[LAK on r2SCAN geometries] amorphous InGaZnO4 of low density (5.53 g/cm³), O atom (bonded to 2 In, 1 Ga and 1 Zn; 3.11 Å from the defect) at an O vacancy (charge +2; the missing O was bonded to 2 In and 2 Zn; nearest metals In at 2.0 Å, Zn at 2.5 Å, In at 2.6 Å, Zn at 3.1 Å and Zn at 3.3 Å) (remark: such values missed their lab check; a learned potential made the glass; includes a lasting rearrangement of the glass): ¹⁷O quadrupolar coupling constant C_Q = -3.11 MHz